DFT results

- K2O2Pd (space group No. 36): revTPSS (remark: doubtful: it includes the strain energy of another functional's geometry) heat of formation -0.99 eV per atom
- BrF2Rb (space group No. 166): AM05 heat of formation -1.78 eV per atom
- Ba2GaSe (space group No. 63): LDA (remark: doubtful: it includes the strain energy of another functional's geometry) heat of formation -1.28 eV per atom
- NbRu3O8 (space group C2/m): r²SCAN heat of formation -1.65 eV per atom
- AsBr4Rb (space group No. 5): LDA (remark: doubtful: it includes the strain energy of another functional's geometry) heat of formation -1.11 eV per atom
- Ag7Cu (space group No. 139): HSE heat of formation 0.03 eV per atom
- Ba5S6Sn (space group No. 12): AM05 (remark: doubtful: it includes the strain energy of another functional's geometry) heat of formation -1.91 eV per atom
- Pd3Si4Y2Zn (space group No. 115): r²SCAN+D3(BJ) heat of formation -0.86 eV per atom
- CoFe16Ru (space group No. 12): GGA-PBEsol heat of formation 0.08 eV per atom
- Ag5Ti2 (space group No. 139): GGA-PBEsol heat of formation -0.04 eV per atom
- Cu2CdO4 (space group I41/a): GGA-PBEsol heat of formation -0.76 eV per atom
- Al4As5Ga2P (space group No. 156): HSE heat of formation -0.59 eV per atom